First-principles data

LiErCl$_4$ (lithium erbium chloride) (P2/c); HSE06 (remark: 4f levels left out); computed band gap 6.00 eV
Ti-Pd compound Ti$_3$Pd$_2$ (P4/mmm); r²SCAN; density 7.49 g/cm³; energy above competing phases 57 meV/atom; cohesive energy 4.89 eV/atom; states at Fermi level 0.90 per eV per atom